Calculated properties

1. Nb5ZrN6 (No. 65): PBE volume per atom 11.0 Å³ per atom
2. CuAu-ordered GaSb0.5As0.5, -1.6% (100) biaxial strain: PET-OMat-S (machine-learned potential) lowest zone-center optical phonon frequency (negative if imaginary) 61.52 cm^-1
3. NbBiSr2O6 (No. 25): PBEsol volume per atom 16.6 Å³ per atom
4. half-Heusler PbNiHf: WC (remark: doubtful: the gap is so narrow that the bands may be inverted) m_e* 0.49 m_e
5. ZrLu3S4 (No. 221): SevenNet-0 (machine-learned potential) formation energy from the elements -1.74 eV atom⁻¹
6. 33R-SiC (No. 160), under uniaxial strain of +1.5% in the [11-20] direction: r2SCAN m_e* 0.47 m_e; vs observed: unstrained SiC (α, P63mc): electron mass 0.62 m_e (weighted average over directions)
7. W3Fe5 (No. 229), at the lattice parameters of Mo5W3: AM05 electronic density of states near the Fermi level (within about 0.2 eV) 1.003 states/eV per atom, spin polarisation in the vicinity of the Fermi level 30.76 %, largest on-site spin moment 2.834 μB
8. Ru2TaPt (No. 225), at the lattice parameters of TiTaRu2: AM05+SOC electronic density of states near the Fermi level (within about 0.2 eV) 1.358 states/eV per atom, mean carrier speed at the Fermi energy 2.555 10⁵ m/s
9. niningerite (MgS), +2.25% equibiaxial strain in (111), other strain components zero: HSE06@PBE calculated lowest direct band-gap energy E_dir 4.449 eV
10. ordered CdTe0.75Se0.25 (No. 215): PET-OMAD-S (machine-learned potential) volume per atom 32.7 Å³ per atom
11. TiGd2N3 (No. 71), +2% (100) biaxial strain: PBEsol total magnetic moment per atom 2.31 μ_B/atom
12. Cd3SeTe2 (No. 156), under uniaxial strain of -0.5% in the [1-100] direction: PBE lattice parameter along the a axis 4.570 Å, cell parameter along the c axis 11.23 Å, ρ 5.468 g/cc, average nearest-neighbor distance ⟨d_NN⟩ 2.771 Å, shortest Te nearest-neighbour distance 2.835 Å, longest Te bond length in the first coordination shell 2.865 Å